Calculated properties

Q: What does DFT (PBEsol) give for Pd3Zn2Al2 in R-3m?
A: The electronic DOS in a window of about ±0.2 eV centered on the Fermi energy is 0.255 states/eV per atom.

Task: estimate the hybrid DFT (HSE06) result for PtPd2Ag6 in C2/m (remark: doubtful).
Answer: electronic DOS in a window of about ±0.2 eV centered on the Fermi energy 0.192 states/eV per atom

Q: What does DFT (PBEsol) give for tin monocarbide in R-3m?
A: The electronic DOS in a window of about ±0.2 eV centered on the Fermi energy is 0.146 states/eV per atom.

Task: estimate the DFT (PBEsol) result for an InAu7Ge2(100) slab in I4/mmm (8.7 Å thick film).
Answer: electronic DOS in a window of about ±0.2 eV centered on the Fermi energy 0.305 states/eV per atom

Q: What does DFT (PBEsol) give for a La2CoSi(11-20) slab in R3m (6.1 Å thick film)?
A: The electronic DOS in a window of about ±0.2 eV centered on the Fermi energy is 1.091 states/eV per atom.

Task: estimate the DFT-LDA result for rammelsbergite (nickel diarsenide) in Pnnm.
Answer: electronic DOS in a window of about ±0.2 eV centered on the Fermi energy 0.412 states/eV per atom

Task: estimate the DFT-LDA result for a (100) film of TiIrAl2 (about 8 Å thick).
Answer: electronic DOS in a window of about ±0.2 eV centered on the Fermi energy 0.520 states/eV per atom

Q: What does hybrid DFT (HSE06) give for LaGa3 in C2/m?
A: The electronic DOS in a window of about ±0.2 eV centered on the Fermi energy is 0.164 states/eV per atom.